crystal	space group	case	method	yellowness b*	chroma C*	share of sunlight that a flat surface absorbs [%]	transmittance of daylight through a film 10 nm thick [%]	width of the hyperbolic range of photon energy [eV]	contrast of the reflectance between polarisations at 800 nm [points]
CN2Zr3	P-3m1	wavelength: 800, thickness: 10	DFT (PBEsol)	25	37	34	72	0.00	2